First-principles data

Q: What does ωB97M-V//ωB97X-D3(BJ) give for VOCl₃ + CH₃OH → VO(CH₃O)Cl₂ + HCl (gas-phase protonolysis) (remark: this method missed its lab check on activation energies)?
A: The activation enthalpy at 298 K relative to the separated reactants on the singlet surface is 35.3 kJ mol⁻¹.

Task: estimate the r2SCAN-D4//ωB97X-D3(BJ) result for the gas-phase reaction between SiF₄ and SiHCl yielding the insertion product SiHClFSiF₃ (remark: the same calculation in ωB97M-V missed its lab check on activation energies).
Answer: activation enthalpy at 298 K relative to the separated reactants on the singlet surface 15.3 kJ mol⁻¹

Q: What does ωB97M-V//ωB97X-D3(BJ) give for the vapor-phase conversion of RuF₅ and GeH₄ into RuHF₄ and GeH₃F by exchange of ligands (remark: not checked against measurements)?
A: The 298 K activation enthalpy along the spin-quartet route from the free reactants is -43.5 kJ mol⁻¹.

Q: What does r2SCAN-D4//ωB97X-D3(BJ) give for the vapor-phase conversion of Al(CH₃)₂Cl and SiH(CH₃)₃ into AlH(CH₃)Cl and Si(CH₃)₄ by exchange of ligands (remark: not checked against measurements)?
A: The activation enthalpy at 298 K relative to the separated reactants on the singlet surface is 81.0 kJ mol⁻¹.

Q: What does ωB97M-V//ωB97X-D3(BJ) give for Ta(CH₃)₃ClI + HI → Ta(CH₃)₃I₂ + HCl (gas-phase protonolysis) (remark: this method missed its lab check on activation energies)?
A: The activation enthalpy at 298 K relative to the separated reactants on the singlet surface is 60.6 kJ mol⁻¹.

Task: estimate the r2SCAN-D4//ωB97X-D3(BJ) result for the vapor-phase conversion of RhF₆ and TiCl₄ into RhClF₅ and TiCl₃F by exchange of ligands (remark: not checked against measurements).
Answer: 298 K activation enthalpy along the spin-quartet route from the free reactants 11.1 kJ mol⁻¹

Q: What does ωB97M-V//ωB97X-D3(BJ) give for TiBr₃I + HI → TiBr₂I₂ + HBr (gas-phase protonolysis) (remark: this method missed its lab check on activation energies)?
A: The activation enthalpy at 298 K relative to the separated reactants on the singlet surface is 72.3 kJ mol⁻¹.

Q: What does PBE0-D3(BJ)//ωB97X-D3(BJ) give for WHF₅ + H₂ → WH₂F₄ + HF (gas-phase protonolysis) (remark: the same calculation in ωB97M-V missed its lab check on activation energies)?
A: The activation enthalpy at 298 K relative to the separated reactants on the singlet surface is 95.8 kJ mol⁻¹.